compound  space group  system  theory  remark  result
bare Mo(110)  -  band of the rock of CH2 bonded to C and three Mo (one mode per cell) at the reacting site after the step ZnEt2 → ZnEt* + Et*, 1.1 nm² cell  rev-vdW-DF2  such values missed their lab check in r2SCAN+rVV10; the product may have lower forms  harmonic frequency 626 1/cm
ferroelectric orthorhombic HfO₂  -  magnesium–silicon defect pair (Mg(Hf)–Si(Hf)), charge -2, C1 symmetry, local vibrational mode: the highest of 2, mainly a stretch of O-Si  RPBE at r2SCAN's lattice  its lab check passed, but had no case like this; the structure may be metastable in r2SCAN  harmonic vibrational frequency 815 1/cm
a-SiO₂ with 4.1 surface OH sites per nm²  -  band of the antisymmetric Si-O stretch of OH bonded to Si (mixed with the bend of OH bonded to Si; one mode per cell) at the reacting site before the step O-H* + (O)2Hf(C5H5)(NMe2)* → (O)3Hf(C5H5)* + HNMe2 (earlier: HfCp(NMe2)3 binds at O-H and loses NMe2 as HNMe2, then the grafted group loses NMe2 as HNMe2 to another O-H), 1.5 nm² cell  r2SCAN+rVV10  such values missed their lab check in r2SCAN+rVV10; one small patch, and a learned potential made the glass  harmonic frequency 1039 1/cm
alpha-Al₂O₃  -  carbon–magnesium defect pair (C(Al)–Mg(Al)), charge +3, C1 symmetry, local vibrational mode: the 2nd highest of 3  HSE06 at r2SCAN's lattice  its lab check passed, but had no case like this; the ground state's spin is unsure  harmonic vibrational frequency 1412 1/cm
β-Si₃N₄(0001) with 6.0 NH₂/nm² and 6.0 NH/nm²  -  band of the N-H stretch of hydrogen-bonded NH2 bonded to Hf and Si (the lower in wavenumber of 2 such; one mode per cell) at the reacting site before the step N-H* + N-Hf(NH2)3* → (N)2Hf(NH2)2* + NH3 (earlier: HfCl4 binds at N-H and loses Cl as HCl, then NH3 replaces the grafted group's Cl with NH2, releasing HCl (three times)), 1.5 nm² cell  r2SCAN+rVV10  such values missed their lab check in r2SCAN+rVV10  harmonic frequency 3262 1/cm; ω_harm (D in place of H) 2370 1/cm
indium phosphide InP  -  oxygen–oxygen defect pair (O(P)–O(P)), charge 0, C2v symmetry, local vibrational mode: the highest of 5, shared by the defect's O and O  r2SCAN  -  harmonic vibrational frequency 400 1/cm; harmonic mode frequency ω (64-site supercell, Brillouin zone sampled at one point) 403 1/cm; vibrational frequency in the harmonic approximation with both oxygen atoms of the defect as oxygen-18 rather than oxygen-16 379 1/cm
4H-SiC  -  boron–scandium defect pair (B(Si)–Sc(Si)), 4H polytype, charge 0, C1 symmetry, local vibrational mode: the highest of 3, mainly a stretch of C-B  HSE06 at r2SCAN's lattice  may lie within the host's longitudinal optical band  harmonic vibrational frequency 987 1/cm
H-saturated Si(100)-2×1 (two H per dimer, one on each Si)  -  band of the bend of CH bonded to two C (mixed with the C-C stretch of CH bonded to two C; bend of CH bonded to two C and Si; the 4th highest in wavenumber of 7 such; one mode per cell) at the reacting site after the step Si-H* + CoCp2 → Si-C5H5* + CoH(C5H5), 1.2 nm² cell  rev-vdW-DF2  the product may have lower forms  harmonic frequency 953 1/cm
bare Ru(0001)  -  band of the symmetric B-Cl stretch of Cl bonded to B and Ru (mixed with the Ru-B stretch of B bonded to two Cl and three Ru; one mode per cell) at the reacting site after the step BCl3 → BCl2* + Cl*, 1.0 nm² cell  PBEsol  such values missed their lab check in r2SCAN+rVV10; the product may have lower forms  harmonic frequency 309 1/cm
pristine Ir(111)  -  band of the symmetric N-H stretch of NH2 bonded to two Ir (2 modes per cell) at the reacting site after the step N2H4 → NH2* + NH2* (N2H4 dissociates at its N-N bond), 1.0 nm² cell  rev-vdW-DF2  such values missed their lab check in r2SCAN+rVV10; the product may have lower forms  mean harmonic wavenumber weighted by IR intensity 3297 1/cm
gallium nitride GaN  -  indium–magnesium defect pair (In(Ga)–Mg(Ga)), charge -1, Cs symmetry, local vibrational mode: the highest of 3, in a phonon gap  PBEsol at r2SCAN's lattice  its lab check passed, but had no case like this  harmonic vibrational frequency 363 1/cm
ordered Hf₀.₅Zr₀.₅O₂  #7  carbon–yttrium defect pair (C(O)–Y(Hf)), polar orthorhombic phase, Hf and Zr in alternate (001) planes, charge +1, at a 3-fold site of O, C1 symmetry, local vibrational mode: the only one  PBEsol at r2SCAN's lattice  its lab check passed, but had no case like this  harmonic vibrational frequency 944 1/cm
amorphous InGaZnO4 with 6.9 OH per nm²  -  band of the In-O stretch of O bonded to two Ga and In (mixed with the Ga-O stretch of O bonded to two Ga and In; skeletal bend at Ga bonded to five O; one mode per cell) at the reacting site before the step O-GaMe2* + H2O → O-GaMe(OH)* + CH4 (earlier: GaMe3 binds at O-H and loses Me as CH4), 1.2 nm² cell  rev-vdW-DF2  such values missed their lab check in r2SCAN+rVV10; one small patch, and a learned potential made the glass  harmonic frequency 639 1/cm